- orthorhombic iodine heptafluoride (Aea2): r2SCAN+rVV10 average QTAIM charge of I 4.09 e, average QTAIM charge of F -0.58 e
- tetragonal Mg₂GaSn (P4/mmm): r²SCAN average QTAIM charge of Mg 1.50 e, average QTAIM charge of Ga -1.20 e, average QTAIM charge of Sn -1.79 e